DFT results

compound & method & remark & result \\
\hline
a-H26N43Si31 (2.112 g/cc) & r2SCAN+rVV10 & a learned potential made the glass & harmonic vibrational heat capacity per unit mass at 100 K 0.220 J/(g K); harmonic vibrational heat capacity per unit mass at 150 K 0.393 J/(g K); harmonic vibrational heat capacity per unit mass at 200 K 0.556 J/(g K); harmonic vibrational heat capacity per unit mass at 250 K 0.703 J/(g K); harmonic vibrational heat capacity per unit mass at 300 K 0.830 J/(g K); harmonic vibrational heat capacity per unit mass at 400 K 1.03 J/(g K) \\
amorphous Zn53Hf17Sn16In14 oxide & r2SCAN+rVV10 & a learned potential made the glass & harmonic vibrational heat capacity per unit mass at 100 K 0.176 J/(g K); harmonic vibrational heat capacity per unit mass at 150 K 0.254 J/(g K); harmonic vibrational heat capacity per unit mass at 200 K 0.312 J/(g K); harmonic vibrational heat capacity per unit mass at 250 K 0.355 J/(g K); harmonic vibrational heat capacity per unit mass at 300 K 0.386 J/(g K); harmonic vibrational heat capacity per unit mass at 400 K 0.423 J/(g K) \\
a-Al2O3–Y2O3 (62 mol% Al2O3, 38 mol% Y2O3) & r2SCAN+rVV10 & a learned potential made the glass & harmonic vibrational heat capacity per unit mass at 100 K 0.207 J/(g K); harmonic vibrational heat capacity per unit mass at 150 K 0.335 J/(g K); harmonic vibrational heat capacity per unit mass at 200 K 0.441 J/(g K); harmonic vibrational heat capacity per unit mass at 250 K 0.525 J/(g K); harmonic vibrational heat capacity per unit mass at 300 K 0.588 J/(g K); harmonic vibrational heat capacity per unit mass at 400 K 0.673 J/(g K) \\
amorphous Si50Al29Hf21 oxide & r2SCAN+rVV10 & a learned potential made the glass & harmonic vibrational heat capacity per unit mass at 100 K 0.184 J/(g K); harmonic vibrational heat capacity per unit mass at 150 K 0.290 J/(g K); harmonic vibrational heat capacity per unit mass at 200 K 0.379 J/(g K); harmonic vibrational heat capacity per unit mass at 250 K 0.453 J/(g K); harmonic vibrational heat capacity per unit mass at 300 K 0.512 J/(g K); harmonic vibrational heat capacity per unit mass at 400 K 0.599 J/(g K) \\
a-ZrO2–Y2O3 (89.5 mol% ZrO2, 10.5 mol% Y2O3) & r2SCAN+rVV10 & a learned potential made the glass & harmonic vibrational heat capacity per unit mass at 500 K 0.537 J/(g K); harmonic vibrational heat capacity per unit mass at 600 K 0.554 J/(g K) \\
amorphous Ge24As10Te58Se8 & r2SCAN+rVV10 & a learned potential made the glass & harmonic vibrational heat capacity per unit mass at 500 K 0.234 J/(g K); harmonic vibrational heat capacity per unit mass at 600 K 0.235 J/(g K) \\
amorphous Ge11Ga8Se81 & r2SCAN+rVV10 & a learned potential made the glass & harmonic vibrational heat capacity per unit mass at 500 K 0.316 J/(g K); harmonic vibrational heat capacity per unit mass at 600 K 0.317 J/(g K) \\
a-SiO2–ZnO (94 mol% SiO2, 6 mol% ZnO) & r2SCAN+rVV10 & a learned potential made the glass; the cells have voids & harmonic vibrational heat capacity per unit mass at 100 K 0.259 J/(g K); harmonic vibrational heat capacity per unit mass at 150 K 0.403 J/(g K); harmonic vibrational heat capacity per unit mass at 200 K 0.524 J/(g K); harmonic vibrational heat capacity per unit mass at 250 K 0.626 J/(g K); harmonic vibrational heat capacity per unit mass at 300 K 0.713 J/(g K); harmonic vibrational heat capacity per unit mass at 400 K 0.846 J/(g K) \\
amorphous Al53Ba22Hf13Sr12 oxide & r2SCAN+rVV10 & a learned potential made the glass & harmonic vibrational heat capacity per unit mass at 100 K 0.189 J/(g K); harmonic vibrational heat capacity per unit mass at 150 K 0.273 J/(g K); harmonic vibrational heat capacity per unit mass at 200 K 0.340 J/(g K); harmonic vibrational heat capacity per unit mass at 250 K 0.393 J/(g K); harmonic vibrational heat capacity per unit mass at 300 K 0.433 J/(g K); harmonic vibrational heat capacity per unit mass at 400 K 0.487 J/(g K) \\
a-Si0.55B0.45O0.71N0.71 & r2SCAN+rVV10 & a learned potential made the glass; the cells have voids & harmonic vibrational heat capacity per unit mass at 500 K 1.07 J/(g K); harmonic vibrational heat capacity per unit mass at 600 K 1.16 J/(g K) \\
Co73Nb14Fe13 metallic glass (at.%) & DFT (r2SCAN) & a learned potential made the glass & harmonic vibrational heat capacity per unit mass at 500 K 0.383 J/(g K); harmonic vibrational heat capacity per unit mass at 600 K 0.386 J/(g K) \\
amorphous Fe45Co35B15Zr5 & DFT (r2SCAN) & a learned potential made the glass & harmonic vibrational heat capacity per unit mass at 100 K 0.230 J/(g K); harmonic vibrational heat capacity per unit mass at 150 K 0.319 J/(g K); harmonic vibrational heat capacity per unit mass at 200 K 0.370 J/(g K); harmonic vibrational heat capacity per unit mass at 250 K 0.402 J/(g K); harmonic vibrational heat capacity per unit mass at 300 K 0.422 J/(g K); harmonic vibrational heat capacity per unit mass at 400 K 0.445 J/(g K) \\
a-SnO2–ZnO–Ga2O3 (45.6 mol% SnO2, 43.3 mol% ZnO, 11.1 mol% Ga2O3) & r2SCAN+rVV10 & a learned potential made the glass & harmonic vibrational heat capacity per unit mass at 500 K 0.501 J/(g K); harmonic vibrational heat capacity per unit mass at 600 K 0.517 J/(g K) \\
a-Ta2O5–TiO2–HfO2 (60 mol% Ta2O5, 22.4 mol% TiO2, 17.6 mol% HfO2) & r2SCAN+rVV10 & a learned potential made the glass & harmonic vibrational heat capacity per unit mass at 500 K 0.370 J/(g K); harmonic vibrational heat capacity per unit mass at 600 K 0.384 J/(g K) \\
a-La2O3–TiO2 (43.9 mol% La2O3, 56.1 mol% TiO2) & r2SCAN+rVV10 & a learned potential made the glass & harmonic vibrational heat capacity per unit mass at 100 K 0.188 J/(g K); harmonic vibrational heat capacity per unit mass at 150 K 0.274 J/(g K); harmonic vibrational heat capacity per unit mass at 200 K 0.335 J/(g K); harmonic vibrational heat capacity per unit mass at 250 K 0.378 J/(g K); harmonic vibrational heat capacity per unit mass at 300 K 0.409 J/(g K); harmonic vibrational heat capacity per unit mass at 400 K 0.447 J/(g K) \\
a-Ni85N15 (at.%) & DFT (r2SCAN) & a learned potential made the glass; some cells are partly ordered & harmonic vibrational heat capacity per unit mass at 500 K 0.456 J/(g K); harmonic vibrational heat capacity per unit mass at 600 K 0.464 J/(g K) \\